First-principles data

Within DD-PBE0 on HSE06 geometries, B on Si's site next to F on C's site in 4H-SiC (space group P63mc) (4H polytype, charge +1, spin 1/2, on the hexagonal site of Si and the quasi-cubic site of C, about C1 symmetry, nucleus: Si with 1 F at 1.83 Å and 3 C at 1.83 to 1.85 Å, 3.47 Å from the atom with the most spin) (remark: this charge is never the stable one; the isotropic part lacks core polarization) is found to have an isotropic hyperfine constant a(²⁹Si) of -7.86 MHz and an anisotropic ²⁹Si hyperfine constant b (A∥ = a + 2b) of -5.72 MHz.